HSE06 predicts that Hf incorporated on the C sublattice (Hf_C) in 4H-silicon carbide (4H, C(h) site, q = +2, Hf off-site in an interstitial-vacancy-like geometry) (remark: from a small supercell, whose images affect the defect strongly) has a distance from Hf to C (the 3rd to 4th nearest C among the neighbors of Hf and of its starting site) of 2.44 Å, a stretching force constant between Hf and C (the 3rd to 4th nearest C among the neighbors of Hf and of its starting site) of 3.2 eV/Å², a distance from Hf to Si (the 4th to 5th nearest Si among the neighbors of Hf and of its starting site) of 2.48 Å, a stretching force constant between Hf and Si (the 4th to 5th nearest Si among the neighbors of Hf and of its starting site) of 10.5 eV/Å², a distance from Hf to Si (the 6th nearest Si among the neighbors of Hf and of its starting site) of 3.13 Å and a stretching force constant between Hf and Si (the 6th nearest Si among the neighbors of Hf and of its starting site) of -0.1 eV/Å².